KHF2 (P63/mmc) by r2SCAN → mean electron mass 0.65 m_e
CaAuAs (P-6m2) by PBEsol → reflectance at 589 nm 46.10 %, refractive index at 589 nm 3.637, extinction coefficient at 589 nm 2.343, refractive index at 193 nm 1.653, extinction coefficient at 193 nm 1.792
CuAg7 (I4/mmm) by PBEsol → density 10.58 g/cm³, mean distance from the Cu site to its 12 nearest neighbours 2.833 Å
CaScAl6 (P4/mmm), +3% (001) biaxial strain by WC → density of states within about 0.2 eV of the Fermi level 0.376 states/eV per atom
monoclinic ZrO2 (P21/c) by PBEsol → mean electron mass 1.41 m_e
Pd2Ni3GeSi3 (Amm2) by r2SCAN → volume 12.9 Å³/atom
C18H10Cl2N2O4 (P21/c) by optPBE-vdW (remark: without LO-TO splitting) → top optical phonon 3135 cm-1
BaCr2O5 (Pmmn), uniaxial strain ε = +4.5% along [001] by r2SCAN+rVV10 → net moment 0.00 μB/atom